Computed values

Task: estimate the GGA-PBEsol result for TiTa4NbC6 [P3m1] (uniaxially strained by +1.6% along [0001]).
Answer: volume per atom 10.9 Å3/atom

Q: What does CHGNet 0.3.0 (machine-learned potential) give for Cu3Mg2CdSb4 [P-42m] (pressure: 4 GPa)?
A: The volume per atom is 23.7 Å3/atom.

Q: What does PBE+D3(BJ) give for HfNbSn2S8 [Cm] (+1% (100) biaxial strain)?
A: The volume per atom is 22.0 Å3/atom.

Task: estimate the rigid-ion Morse (force field) result for Ba2ZrTiO6 [Pmm2] (remark: doubtful).
Answer: volume per atom 13.9 Å3/atom

Task: estimate the GGA-PBEsol result for CoVO4 [Cmmm].
Answer: volume per atom 9.0 Å3/atom

Task: estimate the GGA-PBEsol result for MgAl2S2Se2 [I41md].
Answer: volume per atom 20.3 Å3/atom

Q: What does GGA-PBE give for Sc2Hf5ZrN2 [Amm2]?
A: The volume per atom is 18.7 Å3/atom.

Task: estimate the GFN1-xTB (tight binding) result for Sn2GeSi4 [R3m].
Answer: volume per atom 24.7 Å3/atom

Q: What does SCAN give for Ga2AlP2As [P3m1] (pressure: 2 GPa)?
A: The volume per atom is 20.8 Å3/atom.

Task: estimate the GGA-PBE result for ordered SnS0.5Se0.5 [R-3m].
Answer: volume per atom 26.3 Å3/atom

Task: estimate the PET-MAD-S 1.6 (machine-learned potential) result for Si2C3 [R3m] (pressure: 12 GPa).
Answer: volume per atom 8.9 Å3/atom

Task: estimate the GGA-PBE result for Ba2SrTi3O9 [Pmm2].
Answer: volume per atom 13.1 Å3/atom